DFT results

When HfZr3STe7 in P3m1 is calculated with r2SCAN+D3(BJ), the volume is 29.8 Å³/atom.
When FePbTeO6 in P312 is calculated with PET-OMat-S (machine-learned potential) (remark: doubtful: it relaxed to a cell whose proportions differ from the given one's by over 8%), the volume is 13.6 Å³/atom.
We ran PBEsol on Bi3SbV4O16 in P2 (-1.6% biaxial strain in the (100) plane) (remark: doubtful) and found that its mean electron effective mass is 1.38 m_e.
When CsLiHgTe2 in I-4m2 is calculated with PET-MAD-S 1.6 (machine-learned potential), the elastic constant C44 is 11.31 GPa, the Poisson's ratio (Hill average) is 0.240, the longitudinal speed of sound in a polycrystal is 2.474 km/s, the transverse speed of sound in a polycrystal is 1.446 km/s and the elastic Debye temperature is 147.1 K.
We ran AM05 on CsCd4Bi3 in P4/mmm (+2.4% uniaxial strain along [110]) and found that its density of states within about 0.2 eV of the Fermi level is 0.195 states/eV per atom.
We ran HSE06+D3(BJ) on NS2 in P4_2nm and found that its calculated band gap is 2.15 eV.
We ran CHGNet 0.3.0+D3(BJ) (machine-learned potential) on La4PdO8 in Cmmm (remark: without LO-TO splitting) and found that its highest zone-center phonon frequency is 671 cm-1.
We ran HSE03 on La2Rh4FeP3 in P-4m2 and found that its density of states within about 0.2 eV of the Fermi level is 0.350 states/eV per atom, its spin polarisation near the Fermi level is -30.81 % and its largest spin moment on one atom is 3.290 μB.